DFT results

Within r²SCAN+rVV10, an adsorbed Ag monomer on Au(111) stretched biaxially by 3% (remark: not checked against measurements) is found to have an activation energy for adatom hopping along the easiest direction of 0.099 eV.

a Ni adatom on Cu(110) was studied in DFT-PBEsol (remark: the same calculation in r2SCAN+rVV10 missed its lab check on barriers), where its activation energy for adatom hopping along the easiest direction equals 0.375 eV, its Ed (hopping, second easiest direction) equals 1.785 eV and its activation energy for adatom exchange with a surface atom equals 0.361 eV.

Within r²SCAN+rVV10, a single W adatom on two layers of pseudomorphic Ru on Ir(111) (remark: not checked against measurements; the program warned about an electronic state; the added element's arrangement is assumed) is found to have an activation energy for adatom hopping along the easiest direction of 0.610 eV.

a single Y adatom on Al(100) was studied in r²SCAN+rVV10 (remark: this method missed its lab check on barriers), where its activation energy for adatom hopping along the easiest direction equals 0.453 eV and its activation energy for adatom exchange with a surface atom equals 0.392 eV.

Within r²SCAN+rVV10, a single Mn adatom on Rh(110) (remark: this method missed its lab check on barriers; the slab's magnetism may be an artefact) is found to have an activation energy for adatom hopping along the easiest direction of 0.299 eV, an Ed (hopping, second easiest direction) of 1.244 eV and an activation energy for adatom exchange with a surface atom of 0.656 eV.

a Ta adatom on Ru(10-10) was studied in DFT-PBEsol (remark: the same calculation in r2SCAN+rVV10 missed its lab check on barriers), where its activation energy for adatom hopping along the easiest direction equals 0.284 eV, its Ed (hopping, second easiest direction) equals 1.415 eV and its activation energy for adatom exchange with a surface atom equals 1.876 eV.

a single Co adatom on Ta(110) with Cu in a quarter of its top layer was studied in r²SCAN+rVV10 (remark: not checked against measurements; the adatom is metastable, as it's lower once it enters or rearranges the surface; functionals disagree on its spin; the added element's arrangement is assumed), where its activation energy for adatom hopping along the easiest direction equals 0.821 eV and its activation energy for adatom exchange with a surface atom equals 0.637 eV.

Within r²SCAN+rVV10, a Si monomer on bare TaC(100) (remark: this method missed its lab check on barriers) is found to have an activation energy for adatom hopping along the easiest direction of 0.656 eV.

Within r²SCAN+rVV10, a H monomer on bare ZrN(100) (remark: this method missed its lab check on barriers; the program warned about an electronic state) is found to have an activation energy for adatom hopping along the easiest direction of 0.303 eV.

Within DFT-PBEsol, a single Zr adatom on bare α-quartz SiO2(0001), closed by siloxane bridges (remark: the same calculation in r2SCAN+rVV10 missed its lab check on barriers) is found to have an activation energy for adatom hopping along the easiest direction of 0.185 eV and an Ed (hopping, second easiest direction) of 0.208 eV.

Within r²SCAN+rVV10, an adsorbed Ag monomer on Pt(111) stretched biaxially by 1.5% (remark: not checked against measurements; the slab's magnetism may be an artefact) is found to have an activation energy for adatom hopping along the easiest direction of 0.136 eV.

a Re monomer on bare AlN(10-10) was studied in DFT-PBEsol (remark: the same calculation in r2SCAN+rVV10 missed its lab check on barriers; assumes that the spin changes freely along the path; functionals disagree on its spin), where its activation energy for adatom hopping along the easiest direction equals 0.604 eV and its Ed (hopping, second easiest direction) equals 2.188 eV.